Calculated properties

Within HSE06, magnesium zirconate (Pnma, orthorhombic) is found to have an average volume per atom of 11 Å^3/atom. Within HSE12s, an atomically thin sheet of Zr3NbS8 (R-3m, rhombohedral) (2-layer) is found to have a workfunction of 5.5 eV. Within HSE06, Nb11W5 (Pm-3m) is found to have a mean density of states in a window of roughly ±0.4 eV centred on E_F of 0.866 states/eV per atom. Within GGA-PBEsol, In3Al2GaSb6 (P31m) is found to have a polycrystalline longitudinal sound velocity of 3.865 km/s, a polycrystalline transverse sound velocity of 2.129 km/s and a Debye temperature Θ_D from the average sound velocity of 223.1 K. Neutral antisite Zn on the Cd sublattice in CdSnZnO3 (P2_1/m, monoclinic) (24-atom supercell, referenced to the pure elements) was studied in r²SCAN+D3(BJ)-ATM, where its formation enthalpy equals 0.1 eV. Within HSE06, the Sc2BiSe (10-10) surface (R-3m, rhombohedral) (3.4 Å slab) is found to have a computed bandgap of 0.0 eV. Substitutional O on the C site (next to 6 W) in Ti2W3C2N3 (P3m1, trigonal) (1-in-8 replacement) was studied in PBEsol+DMFT, where its long-time d-shell moment in the paramagnet (maximum over sites) equals 0.156 Bohr magnetons and its maximum short-time (τ = 0) d-shell moment equals 1.495 Bohr magnetons. Within r²SCAN+SOC, ZrSnTe4 (Imma, orthorhombic) is found to have a mean density of states in a window of roughly ±0.4 eV centred on E_F of 0.421 states/eV per atom. the TiW (110) surface (Cmme, orthorhombic) (7.7 Å slab) was studied in LDA (VWN) (remark: doubtful: it includes the strain energy of another functional's geometry), where its surface energy σ equals 3.0 J m-2. A neutral Zr vacancy defect in CaZr2Zn6 (P6/mmm, hexagonal) (27-atom supercell, referenced to the pure elements) was studied in vdW-DF3-opt2 (remark: doubtful: it includes the strain energy of another functional's geometry), where its formation enthalpy equals 2.8 eV. Within HSEsol+SOC, the LaAg2Zn (10-10) surface (R-3m, rhombohedral) (7.9 Å slab) is found to have a mean density of states in a window of roughly ±0.2 eV centred on E_F of 0.599 states/eV per atom. the Hf2ZrNi (110) surface (P4/mmm, tetragonal) (4.5 Å slab) was studied in WC, where its workfunction equals 3.5 eV.